Simulation summary

B2H6 adsorbate on a clean TiN(100) substrate, molecular adsorbate, areal density 0.86 nm⁻²
functional: r2SCAN+rVV10
deformation energy of the surface: 0.04 eV
deformation energy of the adsorbate: 0.02 eV
interaction energy of the deformed adsorbate and surface: -0.59 eV
nonlocal dispersion term of the adsorption energy: -0.25 eV

CF3COOH on clean Rh(111), molecular adsorbate, areal density 1.01 nm⁻²
functional: r2SCAN+rVV10
deformation energy of the surface: 0.10 eV
deformation energy of the adsorbate: 2.48 eV
interaction energy of the deformed adsorbate and surface: -3.69 eV
nonlocal dispersion term of the adsorption energy: -0.48 eV

chlorine adatom on germanium (110) whose top-layer atoms each carry one hydrogen atom, surface concentration 0.74E14 cm-2
functional: r2SCAN+rVV10
remark: a bond of the surface opens
deformation energy of the surface: 1.78 eV
interaction energy of the deformed adsorbate and surface: -3.45 eV
nonlocal dispersion term of the adsorption energy: -0.06 eV
zero-point energy change on adsorption: 0.03 eV
highest harmonic wavenumber of the adsorbate: 369 cm-1

SiMe3Cl adsorbed on fluorinated rutile SnO2(110), with 4.7 terminal F and 4.7 bridging F per nm², molecular adsorbate, areal density 0.78 nm⁻²
functional: r2SCAN+rVV10
deformation energy of the surface: 0.02 eV
deformation energy of the adsorbate: 0.01 eV
interaction energy of the deformed adsorbate and surface: -0.55 eV
nonlocal dispersion term of the adsorption energy: -0.30 eV

EtSH adsorbed on aminated monoclinic HfO2(001), with 3.8 bridging NH2 and 3.8 bridging OH per nm², molecular adsorbate, areal density 0.95 nm⁻²
functional: r2SCAN+rVV10
remark: the surface is metastable, as it has a lower form
deformation energy of the surface: 0.11 eV
deformation energy of the adsorbate: 0.01 eV
interaction energy of the deformed adsorbate and surface: -0.84 eV
nonlocal dispersion term of the adsorption energy: -0.34 eV

Si(OEt)4 adsorbed on bare Cu(111), molecular adsorbate, areal density 0.67 nm⁻²
functional: r2SCAN+rVV10
deformation energy of the surface: 0.06 eV
deformation energy of the adsorbate: 0.22 eV
interaction energy of the deformed adsorbate and surface: -1.62 eV
nonlocal dispersion term of the adsorption energy: -0.85 eV

Co(EtCp)2 adsorbed on α-cristobalite SiO2(101) with 4.9 single silanols per nm², molecular adsorbate, areal density 0.61 nm⁻²
functional: r2SCAN+rVV10
deformation energy of the surface: 0.06 eV
deformation energy of the adsorbate: 0.05 eV
interaction energy of the deformed adsorbate and surface: -0.99 eV
nonlocal dispersion term of the adsorption energy: -0.54 eV

WCl5 on a Si(100)-(2×1) slab whose dimer atoms each carry one H, molecular adsorbate, areal density 0.85 nm⁻²
functional: r2SCAN+rVV10
deformation energy of the surface: 0.14 eV
deformation energy of the adsorbate: 0.30 eV
interaction energy of the deformed adsorbate and surface: -1.21 eV
nonlocal dispersion term of the adsorption energy: -0.46 eV
zero-point energy change on adsorption: 0.02 eV
highest harmonic wavenumber of the adsorbate: 393 cm-1

3-hexyne adsorbed on β-Si3N4(0001) with 6.0 NH2 and 6.0 NH per nm², molecular adsorbate, areal density 0.67 nm⁻²
functional: r2SCAN+rVV10
deformation energy of the surface: 0.01 eV
deformation energy of the adsorbate: 0.01 eV
interaction energy of the deformed adsorbate and surface: -0.55 eV
nonlocal dispersion term of the adsorption energy: -0.31 eV

NH2 adsorbate on a clean NiAl(110) substrate, molecular adsorbate, areal density 1.08 nm⁻²
functional: r2SCAN+rVV10
deformation energy of the surface: 0.26 eV
deformation energy of the adsorbate: 0.02 eV
interaction energy of the deformed adsorbate and surface: -3.24 eV
nonlocal dispersion term of the adsorption energy: -0.13 eV
zero-point energy change on adsorption: 0.20 eV
highest harmonic wavenumber of the adsorbate: 3540 cm-1

MeOH adsorbed on bare GaAs(110), coverage 0.74 per nm², intact
functional: r2SCAN+rVV10
deformation energy of the surface: 0.12 eV
deformation energy of the adsorbate: 0.03 eV
interaction energy of the deformed adsorbate and surface: -1.19 eV
nonlocal dispersion term of the adsorption energy: -0.17 eV
zero-point energy change on adsorption: 0.05 eV
highest harmonic wavenumber of the adsorbate: 3430 cm-1

atomic F adsorbed on Co(0001), with a full layer of H in fcc hollows, coverage 1.19 per nm²
functional: r2SCAN+rVV10
remark: at best metastable, as a reacted form is lower in r2SCAN+rVV10
deformation energy of the surface: 0.86 eV
interaction energy of the deformed adsorbate and surface: -4.19 eV
nonlocal dispersion term of the adsorption energy: -0.10 eV
zero-point energy change on adsorption: 0.05 eV
highest harmonic wavenumber of the adsorbate: 404 cm-1

SiH3(NiPr2) adsorbed on bare α-Al2O3(0001), coverage 0.73 per nm², intact
functional: r2SCAN+rVV10
remark: at best metastable, as a reacted form is lower in r2SCAN+rVV10
deformation energy of the surface: 0.47 eV
deformation energy of the adsorbate: 0.51 eV
interaction energy of the deformed adsorbate and surface: -2.90 eV
nonlocal dispersion term of the adsorption energy: -0.60 eV

H2O2 adsorbed on bare InP(110), coverage 0.68 per nm², intact
functional: r2SCAN+rVV10
remark: at best metastable, as a reacted form is lower in r2SCAN+rVV10
deformation energy of the surface: 0.10 eV
deformation energy of the adsorbate: 0.11 eV
interaction energy of the deformed adsorbate and surface: -1.17 eV
nonlocal dispersion term of the adsorption energy: -0.14 eV
zero-point energy change on adsorption: 0.03 eV
highest harmonic wavenumber of the adsorbate: 3333 cm-1

SiH2Cl2 adsorbate on a clean In0.5Ga0.5As(110) substrate, molecular adsorbate, areal density 0.69 nm⁻²
functional: r2SCAN+rVV10
remark: the alloy is an ordered stand-in; at best metastable, as a reacted form is lower in r2SCAN+rVV10
deformation energy of the surface: 0.02 eV
deformation energy of the adsorbate: 0.02 eV
interaction energy of the deformed adsorbate and surface: -0.61 eV
nonlocal dispersion term of the adsorption energy: -0.27 eV
zero-point energy change on adsorption: 0.01 eV
highest harmonic wavenumber of the adsorbate: 2304 cm-1

clean C54-TiSi2(001) with adsorbed C2H2, molecular adsorbate, areal density 0.64 nm⁻²
functional: r2SCAN+rVV10
remark: the thin slab distorts; the surface is metastable, as it has a lower form
deformation energy of the surface: 0.41 eV
deformation energy of the adsorbate: 3.07 eV
interaction energy of the deformed adsorbate and surface: -6.68 eV
nonlocal dispersion term of the adsorption energy: -0.20 eV
zero-point energy change on adsorption: 0.10 eV
highest harmonic wavenumber of the adsorbate: 3094 cm-1